Q: What does HSE06 ΔSCF on r2SCAN+rVV10 geometries give for a C atom (in C6H10; bonded to 2 C, and to C of the surface) of reacted 3-hexyne (turned into C7H13 (with CH3 from the slab, on Si)) on α-cristobalite SiO2(101) surface with 2.4 OSi(CH3)3 and 2.4 OH groups per nm² (surface coverage 0.61 nm⁻²) (remark: not checked against measurements; one of several forms of this termination; other products may be lower)?
A: The core-level C 1s binding-energy shift (relative to C bonded to 2 C in gaseous hexyne) is -0.75 eV.